Within DFT (PBEsol), LiFeF6 (R-3) is found to have a hole mass (harmonic mean over directions) of 4.482 m_e, a shear modulus (Hill average) of 14.83 GPa, a Young's modulus (Hill average) of 33.76 GPa, an elastic constant C11 of 29.68 GPa, an elastic constant C12 of -1.17 GPa and an elastic constant C13 of 12.05 GPa.
CaAlBiO (#186) was studied in SOGGA11, where its hole mass (harmonic mean over directions) equals 0.181 m_e.
SrB<sub>2</sub>S<sub>4</sub> (#66) was studied in mBJ (remark: doubtful), where its hole mass (harmonic mean over directions) equals 0.901 m_e.
Within r2SCAN+D4, ZnH<sub>2</sub>CdO<sub>2</sub>Cl<sub>2</sub> (#156) is found to have a hole mass (harmonic mean over directions) of 1.451 m_e.
Within TASK, Mg2CdZnSe4 (I-42m) is found to have a hole mass (harmonic mean over directions) of 0.503 m_e.
Pb6SSe4Te (P3m1) was studied in HSE06 hybrid DFT (remark: doubtful), where its hole mass (harmonic mean over directions) equals 0.141 m_e.
Pb<sub>4</sub>CdTe<sub>5</sub> (#139) was studied in r2SCAN meta-GGA (remark: doubtful), where its hole mass (harmonic mean over directions) equals 0.170 m_e.
NaPbIrH<sub>6</sub> (#156) was studied in rSCAN, where its hole mass (harmonic mean over directions) equals 1.337 m_e.
KPbF<sub>3</sub> (#59) was studied in DFT (PBEsol) (remark: doubtful), where its hole mass (harmonic mean over directions) equals 1.608 m_e.
Cu<sub>2</sub>HgSiSe<sub>3</sub>S (#8) was studied in r2SCAN meta-GGA, where its hole mass (harmonic mean over directions) equals 0.267 m_e, its highest zone-centre vibration of the computed cell equals 462.9 cm⁻¹ and its energy of mixing from Cu2HgSiS4 and Cu2HgSiSe4 in the I-42m structure equals 2.892 meV/atom.
Ca<sub>2</sub>MgSe<sub>3</sub> (#71) was studied in r2SCAN meta-GGA, where its hole mass (harmonic mean over directions) equals 0.465 m_e and its median energy of the optical transitions equals 6.261 eV.
In<sub>2</sub>GaN<sub>3</sub> (#164) (on the lattice of Sc2GaN3) was studied in GLLB-SC (remark: doubtful), where its hole mass (harmonic mean over directions) equals 0.724 m_e.